Computed values

Compound & Space group & Functional & Remark & Heat of formation [eV atom⁻¹] & experiment \\
\hline
Li2SbNbO6 & P4/mmm & DFT (PBE) & - & -1.95 & - \\
monoclinic cesium dihydrogen arsenate & P2$_{1}$ & MACE-MPA-0 (machine-learned potential) & - & -1.54 & - \\
orthorhombic In$_{2}$Ga$_{2}$PBi$_{3}$ & Pmm2 & DFT (PBEsol) & - & 0.02 & - \\
tetragonal MgPd$_{2}$Ti & P4/mmm & DFT (PBE) & - & -0.62 & - \\
tetragonal bismuth dioxide & P4$_{2}$/mnm & DFT (PBEsol) & - & -1.01 & - \\
rhombohedral Bi$_{2}$ZnTe$_{4}$ & R$\bar{3}$m & DFT (LDA) & - & -0.17 & - \\
NaSbSeTe & R3m & DFT (PBEsol) & - & -0.54 & - \\
LiScAuSn & F-43m & DFT (PBEsol) & - & -0.57 & - \\
EuGaO3 & C2/m & DFT (PBEsol) & - & -2.44 & - \\
cubic antimony trifluoride & Pm$\bar{3}$m & DFT (PBE) & - & -2.25 & SbF3 (Ama2): formation enthalpy -217.2 kcal/mol, or -2.355 eV/atom (298 K) \\
Hf3Nb2Ga3 & P63/mcm & PET-OMat-S (machine-learned potential) & - & -0.43 & - \\
YAl3N4 & Cm & DFT (PBE) & doubtful: it includes the strain energy of another functional's geometry & -1.28 & - \\
rhombohedral GeIn$_{2}$Te$_{4}$ & R3m & DFT (LDA) & - & -0.23 & - \\
orthorhombic TaRu$_{2}$VO$_{8}$ & Cmm2 & DFT (PBEsol) & - & -1.98 & - \\
Ga3AlN2P2 & P3m1 & PET-OMat-S (machine-learned potential) & - & -0.31 & - \\
monoclinic Hf$_{2}$W$_{3}$Si$_{10}$ & C2/m & DFT (r2SCAN) & - & -0.26 & - \\
monoclinic Zn$_{6}$TeS$_{2}$Se$_{3}$ & C2 & DFT (PBEsol) & - & -0.65 & - \\
trigonal Mo$_{2}$W$_{2}$SSe$_{7}$ & P3m1 & MACE-MPA-0 (machine-learned potential) & doubtful: it includes the strain energy of another functional's geometry & -0.61 & - \\
RuCuAl2 & P4/mmm & DFT (LDA) & - & -0.51 & - \\
trigonal ZnMgO$_{2}$ & P3m1 & DFT (LDA) & - & -2.19 & - \\
trigonal W$_{2}$Se$_{3}$Te & P3m1 & r2SCAN+D3(BJ) & - & -0.46 & - \\
orthorhombic Pd$_{2}$GeSi & Pmma & DFT (PBE) & - & -0.42 & - \\
rhombohedral Cd$_{5}$Se$_{2}$Te$_{3}$ & R3m & PET-OMAD-S (machine-learned potential) & - & -0.44 & - \\
cubic Sn$_{3}$Sr$_{4}$ & I$\bar{4}$3d & PET-OMat-S (machine-learned potential) & - & -0.51 & - \\
rhombohedral Al$_{2}$GaScS$_{6}$ & R3 & MACE-MPA-0 (machine-learned potential) & - & -1.06 & - \\
monoclinic Ge$_{4}$SSe$_{3}$ & Pm & rev-vdW-DF2 & - & -0.28 & - \\
rhombohedral ZnCdAsBr & R3m & PBEsol+D3(BJ) & - & -0.21 & - \\
cementite (iron carbide) & Pnma & DFT (LDA) & doubtful: it includes the strain energy of another functional's geometry & 0.00 & formation enthalpy 21 kJ/mol (cementite) \\
orthorhombic Nb$_{4}$Ta$_{4}$SiCN$_{4}$ & C222 & DFT (PBEsol) & - & -0.70 & - \\
hexagonal Sn$_{6}$Mn$_{6}$Dy & P6/mmm & DFT (PBE) & - & -0.12 & - \\
monoclinic ZrO2 & P21/c & r2SCAN+rVV10 & - & -3.81 & formation enthalpy -1080 kJ/mol (monoclinic, 298 K) \\
hexagonal zinc silicon nitride & P$\bar{6}$m2 & DFT (r2SCAN) & - & -0.07 & - \\